DFT results

[LDA] In2ScSbTe6 (No. 6): hole conductivity effective mass (directional harmonic mean) = 0.218 mₑ
[HSE12] Ti2Zr3TaN6 (No. 164): mean atomic volume = 10.7 Å³/atom
[HISS] Al7P4Sb3 (R3m): mean atomic volume = 23.8 Å³/atom
[r2SCAN] ordered Ga0.25Al0.75N (No. 156): mean atomic volume = 10.7 Å³/atom
[HSE06] AuAgF6 (R-3): calculated band gap Eg = 1.36 eV
[HSE06] orthorhombic Cu2GeSe3 (Imm2), +1% biaxial strain in the (001) plane, other dimensions held: elastic strain energy = 1.837 meV/atom, average in-plane stress (σxx + σyy)/2 (tensile > 0) = 1.314 GPa
[EAM (force field)] L12 AgPd3: mean atomic volume = 15.2 Å³/atom
[HSE03] ZnV5 (No. 65): density of electronic states g(E) within roughly 0.4 eV on either side of the Fermi level = 0.729 states/eV per atom
[MEAM (force field)] Fe2Mn (No. 63), under biaxial strain of +1.2% in the (100) plane: lowest optical phonon frequency at Γ (imaginary shown as negative) = 81.09 cm-1
[RPA@PBEsol] ordered FeSn0.5Ge0.5 (No. 123) (remark: doubtful: it includes the strain energy of another functional's geometry): formation energy per atom = 0.26 eV/atom
[mBEEF] Mn2TiSi (No. 225) (remark: doubtful): mean atomic volume = 11.7 Å³/atom
[r2SCAN+rVV10] ZrSn2Se6 (No. 148): calculated direct gap Eg,dir = 0.694 eV